Simulation summary

We ran rev-vdW-DF2 on adsorbed Si(CH3)2(OC(CH3)(CHC(CH3)(O))) on molybdenum (110) and found that its net Bader charge of the adsorbate is -1.58 e, its ΔΦ upon adsorption (1 adsorbate per 1.75 nm²) is -0.70 eV and its highest-frequency harmonic mode of the adsorbate is 3037 1/cm.
We ran r²SCAN+rVV10 on TiI4 on an otherwise clean Ru(0001) surface (molecularly adsorbed at 0.99 per nm²) (remark: partly dissociated, with a bond stretched by over 18%; at best metastable, as a reacted form is lower in r2SCAN+rVV10) and found that its net Bader charge of the adsorbate is -0.15 e and its adsorbate-induced work-function shift, Δφ is -0.88 eV.